We ran DD-PBE0 on HSE06 geometries on interstitial Rh in monoclinic HfO2 [P21/c] (charge +2, spin 1/2, about Ci symmetry, nucleus: O with 1 Rh at 2.00 Å and 3 Hf at 2.13 to 2.21 Å, 2.0 Å from the atom with the most spin, mean of 2 alike) and found that its ¹⁷O Fermi contact term is -3.24 MHz, its anisotropic ¹⁷O hyperfine coupling constant b (A∥ = a + 2b) is -3.24 MHz, its oxygen-17 quadrupole coupling constant (QCC) is -4.59 MHz and its net spin within the atom's Voronoi cell is 0.011 electrons.